Calculated properties

We ran rev-vdW-DF2 on silver telluride in P-3m1 and found that its magnetic moment is 0.00 μB per atom.
We ran vdW-DF-cx on HfNb2S9 in P21/m (no spin) and found that its cell volume per atom is 18.2 Å³ per atom.
We ran r²SCAN on Na<sub>3</sub>Li<sub>3</sub>ZnO<sub>4</sub> in P6<sub>3</sub>mc and found that its formation energy is -1.61 eV/atom.
When PdAgAu in I4<sub>1</sub>/amd is calculated with r²SCAN, the formation energy is -0.12 eV/atom.
We ran the Boltzmann equation for a metal (r²SCAN, scaled by Ziman's formula, with PBEsol's spin-orbit correction) on Hf<sub>2</sub>BeB<sub>3</sub> in Pmm2 and found that its phonon-limited resistivity at 77 K from the Ziman formula (r2SCAN, including any spin-orbit correction) is 0.92 μΩ cm.
When CsRbAl<sub>6</sub>Ge<sub>2</sub>Sb<sub>4</sub> in Pm is calculated with evGW0 from r²SCAN, the E<sub>g</sub>^dir (evGW₀) is 0.89 eV.
When Mg<sub>3</sub>Cd<sub>4</sub>SnTe<sub>8</sub> in R3m is calculated with r²SCAN+rVV10, the formation energy is -0.61 eV/atom.
When LaSeS in Pnma (temperature: 300) is calculated with Boltzmann equation in PET-MAD, on a structure that the potential relaxed and DFT didn't, the average phonon thermal conductivity at 300 K from Boltzmann transport with an ML potential is 1.83 W m-1 K-1, the lattice thermal conductivity along the most conductive direction at 300 K from the Boltzmann transport equation with a machine-learned potential is 1.98 W m-1 K-1, the lowest directional lattice thermal conductivity at 300 K from the Boltzmann transport equation with a machine-learning interatomic potential is 1.53 W m-1 K-1, the ratio of maximum to minimum directional lattice thermal conductivity at 300 K from the Boltzmann transport equation with a machine learning interatomic potential is 1.29, the direction-averaged LTC in the isotopically pure limit at 300 K (MLP-based phonon BTE) is 1.84 W m-1 K-1 and the average phonon linewidth as a percentage of frequency at 300 K from a BTE calculation with a machine learning potential (MLP) is 2.00 %.
When Ge<sub>2</sub>Si<sub>2</sub>BrCl in P-3m1 (temperature: 300, bands: hse06, carriers: electrons, doping: 19) is calculated with AMSET (r²SCAN's bands fitted to HSE06's, with spin-orbit coupling), the n-type Seebeck coefficient S (10¹⁹ cm⁻³, 300 K, AMSET) is -141 μV K⁻¹.
When W2Ir2InGa in P-4m2 is calculated with r²SCAN, the cell volume per atom is 18.1 Å³ per atom.
When the (011) surface of K3AgAl4O8 in P21/c is calculated with r²SCAN+rVV10, the γ<sub>surf</sub> is 1.23 J m⁻².
We ran Boltzmann equation in r²SCAN on Mg5Ga6O14 in P-1 (temperature: 300) and found that its directionally averaged lattice thermal conductivity κ<sub>L</sub> at 300 K from the r2SCAN phonon BTE is 11.47 W m-1 K-1, its lattice thermal conductivity along the least conductive direction at 300 K (r2SCAN) is 10.1 W m-1 K-1, its lattice thermal conductivity anisotropy ratio κ<sub>max</sub>/κ<sub>min</sub> at 300 K (BTE, r2SCAN) is 1.22, its mean fractional phonon linewidth at T = 300 K from r²SCAN Boltzmann transport calculations is 1.54 % and its relative coherence contribution to the lattice thermal conductivity at 300 K (BTE, r2SCAN) is 7.33 %.
When Ca6Mg2O in Fm-3m is calculated with isotropic Eliashberg theory in r²SCAN, the superconducting T<sub>c</sub> within the isotropic approximation to Eliashberg theory is 0.0 K.
We ran r²SCAN on LiBAs in P-3m1 and found that its magnetic moment is 0.00 μB per atom.
We ran r²SCAN on sodium indate in R-3m and found that its magnetic moment is 0.00 μB per atom.
We ran r²SCAN+DMFT at 600 K with no U on the anions, paramagnetic, at long wavelengths on Cr2TeO6 in P42/mnm and found that its DMFT refractive index n in the long-wavelength limit is 2.32.
When YNb<sub>3</sub>S<sub>6</sub> in P6<sub>3</sub>22 is calculated with r²SCAN+rVV10, the formation energy is -1.66 eV/atom.
We ran r²SCAN on a (001)-oriented CsFeAl<sub>2</sub>F<sub>9</sub> surface in C2/c and found that its γ<sub>surf</sub> is 0.57 J m⁻².
When Ag<sub>2</sub>CdSiTe<sub>4</sub> in I-42m (temperature: 300) is calculated with GGA-PBEsol, the largest principal value of the PBEsol BTE lattice thermal conductivity tensor at 300 K is 1.31 W m-1 K-1, the orientation-averaged κ<sub>ph</sub> at 300 K with all elements monoisotopic, from PBEsol Boltzmann transport is 1.25 W m-1 K-1, the relative contribution of four-phonon processes to the scattering of heat-carrying modes at 300 K, from the Boltzmann transport equation with the PBEsol functional is 27.4 %, the PBEsol BTE phonon MFP at 50% thermal conductivity accumulation at 300 K is 42.2 nm, the κ<sub>lat</sub> (a axis, 300 K, PBEsol BTE) is 1.31 W m-1 K-1 and the lattice thermal conductivity along the b axis at 300 K from the Boltzmann transport equation with PBEsol is 1.31 W m-1 K-1.
When Ca<sub>6</sub>Ta<sub>7</sub>N<sub>14</sub> in P6<sub>3</sub>/m is calculated with r²SCAN, the maximum local magnetic moment is 0.24 μB, the saturation magnetisation μ_0M_s is 0.00 T, the absolute spin polarisation at the Fermi level is 0.00 % and the energetic preference for ferromagnetism over the lowest-lying alternative ordering is -16 meV per magnetic atom.
When Lu2O3 in Amm2 is calculated with PBE0, of the electrons alone, at long wavelengths, the linear birefringence is 0.067 and the refractive index is 1.800. As measured, Lu2O3 (C, Ia-3) has a refractive index of 1.927 (at 589 nm).
When CuTeCl<sub>5</sub> in C2 (temperature: 300) is calculated with r²SCAN+U+rVV10, the r²SCAN+U Boltzmann transport lattice thermal conductivity κ<sub>lat</sub> along [001] at 300 K is 0.88 W m-1 K-1.
We ran r²SCAN on Pt<sub>2</sub>Au<sub>4</sub>Ge in I4/mmm and found that its ρ<sub>calc</sub> is 17.89 g/cm3, its E<sub>hull</sub> (compound itself excluded from the hull) is 129 meV/atom, its E<sub>coh</sub> per atom is 4.16 eV/atom and its electronic DOS g(E<sub>F</sub>) is 0.39 per eV per atom.
When TlInO<sub>2</sub> in R-3m is calculated with r²SCAN+rVV10, the rigidity modulus is 43 GPa and the Young's modulus E is 114 GPa.
When YWB<sub>4</sub> in Pbam (temperature: 300) is calculated with HSE06, the lattice thermal cond. κ<sub>latt</sub> ∥ c (T = 300 K, HSE06, Boltzmann eq.) is 63.21 W m-1 K-1.
We ran r²SCAN+rVV10 on Ba<sub>4</sub>AgHgSnSb in P4/mmm and found that its cell volume per atom is 35.9 Å³ per atom.
When ordered Mg<sub>0.5</sub>Cd<sub>0.5</sub>I<sub>2</sub> in R-3m is calculated with r²SCAN+rVV10, the κ<sub>L</sub> along the highest-κ direction at 300 K (r2SCAN, BTE) is 1.97 W m-1 K-1.
We ran r²SCAN+U on K<sub>3</sub>CuO<sub>3</sub> in P-1 and found that its magnetic moment is 0.00 μB per atom.
When Sc3O2S2 in R-3m is calculated with r²SCAN+rVV10, the cell volume per atom is 14.7 Å³ per atom.
We ran r²SCAN+rVV10 on NbRhGe in Pnma and found that its ρ<sub>calc</sub> is 9.74 g/cm3, its E<sub>hull</sub> (compound itself excluded from the hull) is -111 meV/atom, its E<sub>coh</sub> per atom is 6.24 eV/atom and its electronic DOS g(E<sub>F</sub>) is 0.19 per eV per atom.
We ran r²SCAN+rVV10 on MgHf<sub>3</sub>S<sub>6</sub> in I4<sub>1</sub>/amd and found that its a-axis plasma frequency is 2.34 eV, its intraband plasma frequency for b-axis polarisation is 2.34 eV, its ω<sub>p</sub>,c is 2.34 eV and its largest plasma energy ħω_p along any direction is 2.34 eV.
When Tl<sub>8</sub>Al<sub>6</sub>Si<sub>6</sub>O<sub>24</sub>ClF in P23 (temperature: 300) is calculated with Boltzmann equation in the hybrid HSE06, the mean phonon thermal conductivity at 300 K from Boltzmann transport with the HSE06 hybrid functional is 1.18 W m-1 K-1, the HSE06-BTE phonon thermal conductivity at 300 K, minimised over all directions is 1.18 W m-1 K-1, the lattice thermal conductivity anisotropy ratio κ<sub>max</sub>/κ<sub>min</sub> at 300 K (BTE, HSE06) is 1.00, the mean phonon Γ/ω (HSE06, 300 K) is 7.6 % and the off-diagonal share of the phonon thermal conductivity at 300 K calculated with HSE06 is 52 %.